Simulation summary

## Fm-3m Yb(111) on F-43m BP(111)B
r2SCAN+rVV10 results
remark: this method failed a lab check: work of separation
work of separation W_sep: 2.90 J m-2

## ZrN (100) (Fm-3m) on top of Ag3Sn (001) (Pmmn)
r2SCAN+rVV10 results
work of separation W_sep: 1.50 J m-2
shortest interfacial contact distance: 2.99 Å
interfacial contact potential: -2.24 eV

## R-3c RhF3(0001) on R-3c Al2O3(0001), fit 2
r2SCAN+rVV10 results
work of separation W_sep: 3.48 J m-2
shortest interfacial contact distance: 1.83 Å
interface dipole Δ: 0.884 eV

## PbSe (100) (Fm-3m) on top of SnF3 (100) (Fm-3m)
r2SCAN+rVV10 results
work of separation W_sep: 0.252 J m-2
shortest interfacial contact distance: 2.65 Å
interface dipole Δ: -0.146 eV

## Sc4C3 (100) (I-43d) on top of SrO (100) (Fm-3m)
r2SCAN+rVV10 results
work of separation W_sep: 1.03 J m-2
shortest interfacial contact distance: 2.12 Å
interface dipole Δ: 2.03 eV

## LaInO3 (100) (orthorhombic perovskite structure) with a Pb (111) overlayer
r2SCAN+rVV10 results
remark: this method failed a lab check: a work of adhesion's change between two substrates
work of separation W_sep: 0.750 J m-2
work of adhesion (capped at twice the metal surface energy): 0.746 J m-2
wetting angle θ: 53.0 °

## Fm-3m Pt(100) on I41/amd Mo2N(001)
r2SCAN+rVV10 results
work of separation W_sep: 4.31 J m-2
shortest interfacial contact distance: 2.41 Å
interfacial contact potential: 2.08 eV

## MoP (10-10) (P-6m2) on top of Ti5Si4 (001) (P41212)
r2SCAN+rVV10 results
work of separation W_sep: 3.33 J m-2
shortest interfacial contact distance: 2.13 Å
interfacial contact potential: 1.39 eV

## CaTe (100) (Fm-3m) on top of KCl (100) (Fm-3m)
r2SCAN+rVV10 results
work of separation W_sep: 0.536 J m-2
shortest interfacial contact distance: 3.03 Å
interface dipole Δ: 1.93 eV

## RuAl (100) (Pm-3m) on top of Na3As (10-10) (P63/mmc), coincidence cell 3
r2SCAN+rVV10 results
remark: this method failed a lab check: work of separation
work of separation W_sep: 2.06 J m-2

## Ta (110) (Im-3m) on top of RbTmS2 (10-14) (R-3m)
r2SCAN+rVV10 results
remark: this method failed a lab check: work of separation
work of separation W_sep: 1.27 J m-2

## I41/amd WB(001) on Fd-3m ScNi2(100)
r2SCAN+rVV10 results
work of separation W_sep: 4.42 J m-2
shortest interfacial contact distance: 2.01 Å
interfacial contact potential: 0.355 eV

## HoHg (110) (Pm-3m) on top of HfMo2 (110) (Fd-3m)
r2SCAN+rVV10 results
work of separation W_sep: 3.46 J m-2
shortest interfacial contact distance: 2.69 Å
interfacial contact potential: -0.347 eV

## YB4 (100) (P4/mbm) on top of SiGe (110) (F-43m)
r2SCAN+rVV10 results
remark: this method failed a lab check: work of separation
work of separation W_sep: 2.18 J m-2

## Sb (01-15) (R-3m) on top of CaSnO3 (010) (Pnma)
r2SCAN+rVV10 results
remark: this method failed a lab check: work of separation
work of separation W_sep: 0.566 J m-2

## LaCu2 (10-10) (P6/mmm) on top of CuAl (001) (C2/m)
r2SCAN+rVV10 results
work of separation W_sep: 3.23 J m-2
shortest interfacial contact distance: 2.32 Å
interfacial contact potential: -0.386 eV

## I4/mmm In(001) on P63/mmc Ti(10-10), fit 4
r2SCAN+rVV10 results
work of separation W_sep: 2.80 J m-2
shortest interfacial contact distance: 2.73 Å
interfacial contact potential: 0.195 eV

## Na (110) (Im-3m) on top of Ti2GaN (10-10) (P63/mmc), coincidence cell 3
r2SCAN+rVV10 results
work of separation W_sep: 0.761 J m-2
shortest interfacial contact distance: 2.69 Å
interfacial contact potential: -1.02 eV

## P6/mmm YB2(10-11) on Pmmn Ag3Sn(001), fit 4
r2SCAN+rVV10 results
work of separation W_sep: 2.17 J m-2
shortest interfacial contact distance: 2.27 Å
interfacial contact potential: -0.986 eV

## GaN (0001)A (P63mc) on top of Ca2SnO4 (010) (Pbam)
r2SCAN+rVV10 results
work of separation W_sep: 2.48 J m-2
shortest interfacial contact distance: 1.86 Å
interface dipole Δ: 0.985 eV

## Sn (101) (I41/amd) on top of PrH2 (111) (Fm-3m)
r2SCAN+rVV10 results
work of separation W_sep: 1.35 J m-2
shortest interfacial contact distance: 3.18 Å
interfacial contact potential: 1.22 eV

## R-3m PtTe(0001) on P43212 ZnP2(001)
r2SCAN+rVV10 results
remark: this method failed a lab check: work of separation
work of separation W_sep: 0.517 J m-2

## Co (10-11) (P63/mmc) on top of Si2CN4 (100) (Aea2)
r2SCAN+rVV10 results
remark: this method failed a lab check: work of separation
work of separation W_sep: 1.82 J m-2

## Sn (100) (I41/amd) on top of Sr (0001) (P63/mmc)
r2SCAN+rVV10 results
work of separation W_sep: 1.56 J m-2
shortest interfacial contact distance: 3.19 Å
interfacial contact potential: 1.36 eV